DFT results

| Formula | Space group | Case | Functional | Electron affinity (EA) [eV] | lab value |
|---|---|---|---|---|---|
| calcium hydroxychloride | P63mc, #186 | (10-10) face, terminated by half a layer of O2H2 over CaCl, from the bulk band edges | HSE06 hybrid DFT | 1.5 | - |
| ordered Mg0.75Hg0.25Se | Pmn21, #31 | (100) face, terminated by Mg2Se2 over MgHgSe2, from the bulk band edges | r2SCAN+rVV10 | 4.1 | - |
| Na(CH4ON2)Cl·H2O | C2, #5 | (001) face, terminated by H over O, from the bulk band edges | r2SCAN+rVV10 | 0.7 | - |
| AgAlTeS | I212121, #24 | (011) face, terminated by S over Al, from the bulk band edges | r2SCAN+rVV10 | 4.4 | - |
| RbGd2CuSe4 | Cmcm, #63 | (001) face, terminated by Se over Gd, from the bulk band edges | HSE06 hybrid DFT | 3.8 | - |
| γ-copper pyrovanadate | - | (001) face, terminated by Cu over O, from the bulk band edges | r2SCAN meta-GGA | 5.5 | - |
| Ba2FeSbS5 | Pnma | (011) surface, ending in BaS over SbS2, from the bulk band edges | HSE06 hybrid DFT | 2.8 | - |
| Ca2AlTaO6 | P21/c | (10-1) surface, ending in 2 O over O, from the bulk band edges | HSE06 hybrid DFT | 1.8 | - |
| tungsten trioxide | R-3c, #167 | (10-11) face, terminated by half a layer of O over O and W, from the bulk band edges | r2SCAN meta-GGA | 7.9 | WO3 (P21/c): electron affinity = 6.4 eV |
| La2O2Se | P-3m1 | (0001) surface, ending in O over La, from the bulk band edges | HSE06 hybrid DFT | 1.5 | - |
| Ba7Ca2Mn3Cr2O20 | C2/m, #12 | (001) face, terminated by O over half a layer of Ba and Cr, from the bulk band edges | r2SCAN+U | 3.3 | - |
| BaPd2Se4 | P21/m | (001) surface, ending in BaSe over Se, from the bulk band edges | HSE06 hybrid DFT | 2.7 | - |